First-principles data

Q: What does PBE+D3(BJ) give for a 2D form of HfSSe (P3m1, trigonal) (layer number N = 1)?
A: The electron affinity χ is 5.00 eV.

Q: What does HSE06@PBE give for the (100) surface of Sr2MgB2S6 (C2/m) (4.8 Å film)?
A: The electron affinity χ is 1.99 eV.

Task: estimate the DFT (PBEsol) result for a (11-20)-oriented surface of InGaS3 (indium gallium sulfide) (R3c, rhombohedral) (thickness t = 6.4 Å).
Answer: electron affinity χ 4.99 eV

Task: estimate the DFT-LDA result for a 2D form of 1T-platinum diselenide (2-layer slab).
Answer: electron affinity χ 4.89 eV

Task: estimate the r2SCAN meta-GGA result for a 2D form of α-titanium trichloride (R-3, rhombohedral) (layer number N = 1).
Answer: electron affinity χ 5.05 eV

Q: What does DFT (PBEsol) give for the (010) surface of InGaAlAs3 (Imm2) (4.2 Å film)?
A: The electron affinity χ is 3.94 eV.

Q: What does SCAN give for a (001)-oriented surface of rutile tin dioxide (thickness t = 4.8 Å)?
A: The electron affinity χ is 5.73 eV.
When SnO2 (P42/mnm) is measured, the electron affinity is 4.8 eV.

Task: estimate the DFT-LDA result for a (001)-oriented surface of α-cristobalite silica (P43212, tetragonal) (thickness t = 8.8 Å).
Answer: electron affinity χ 4.86 eV
In the lab, SiO2 (amorphous) shows an electron affinity of 0.9 eV (300 K, approximate).